First-principles data

1. Rb2AuRhF6 in Fm-3m: r2SCAN+rVV10 formation energy per atom -2.08 eV per atom
2. BaPbF6 (barium hexafluoroplumbate(IV)) in P1: r2SCAN+rVV10 formation energy per atom -2.98 eV per atom